Compound & Symmetry & Case & Functional & N(E) within ~0.2 eV of E$_{F}$ [states/eV per atom] & Average band velocity magnitude at E$_{F}$ [10⁵ m/s] \\
\hline
NbTaC$_{2}$ & P-6m2 & (0001) plane strained biaxially by -1.6% & DFT (PBEsol) & 0.745 & 3.685 \\